Computed values

PET-MAD, by classical dynamics run on ZnBeAlF7 (space group P21/m), element: Zn, temperature: 600, vacancies: 2 (remark: an upper limit) finished: log₁₀ of the zinc self-diffusion coefficient (or its upper limit) from molecular dynamics with a universal machine-learning potential at 600 K with 2% of Zn sites vacant = -7.20 cm²/s, log₁₀ Zn-ion conductivity (or upper bound) at 600 K with 2% Zn vacancies from MD with a universal interatomic potential = -2.18 S/cm